Simulation summary

compound & symmetry & case & theory & remark & result \\
\hline
indium gallium aluminum phosphide (InGaAl5P7) & R3m, #160 & - & HSE06 & - & calculated smallest valence-to-conduction band gap at the same k-point 2.348 eV; m_h* (harmonic average over directions) 0.392 m₀ \\
Ga2TeSe2 & P1 & -2.4% biaxial strain in the (001) plane & HSE06 & - & calculated smallest valence-to-conduction band gap at the same k-point 2.026 eV \\
ZnSiPSb & Cc, #9 & - & DSH & - & calculated smallest valence-to-conduction band gap at the same k-point 1.342 eV \\
YbPo & Fm-3m, #225 & - & TM & 4f levels left out & calculated smallest valence-to-conduction band gap at the same k-point 1.879 eV \\